DFT results

Within r2SCAN on PBEsol geometries, random substitution of rhodium by fluorine in RhAl (Pm$\bar{3}$m) (24% of Rh sites, equivalent to 11.8 per 100 total lattice sites) (remark: the lattice partly rebuilt itself on relaxing) is found to have a rough share of the projected density of states at the Fermi level (on Rh) of 86 %, a rough share of the projected density of states at the Fermi level (on Al) of 11 % and a rough share of the projected density of states at the Fermi level (on F) of 3 %.

Within r2SCAN on PBEsol geometries, randomly placed Cl atoms on Si sites in NiSi2 (Fm-3m) (12.1 per 100 lattice sites, or 18% of the Si sites) (remark: the lattice partly rebuilt itself on relaxing; a cell changed shape, which a film might not allow) is found to have a rough share of the projected density of states at the Fermi level (on Ni) of 67 %, a rough share of the projected density of states at the Fermi level (on Si) of 27 % and a rough share of the projected density of states at the Fermi level (on Cl) of 6 %.

Randomly placed Sn atoms on Al sites in Al (Fm-3m) (25.0 per 100 lattice sites) was studied in r2SCAN on PBEsol geometries (remark: the lattice partly rebuilt itself on relaxing; a cell changed shape, which a film might not allow), where its rough share of the projected density of states at the Fermi level (on Al) equals 46 % and its rough share of the projected density of states at the Fermi level (on Sn) equals 54 %.

Randomly placed Ru atoms on Ni sites in NiAl (Pm-3m) (2.8 per 100 lattice sites, or 6% of the Ni sites) was studied in r2SCAN on PBEsol geometries, where its rough share of the projected density of states at the Fermi level (on Ni) equals 85 %, its rough share of the projected density of states at the Fermi level (on Al) equals 8 % and its rough share of the projected density of states at the Fermi level (on Ru) equals 7 %.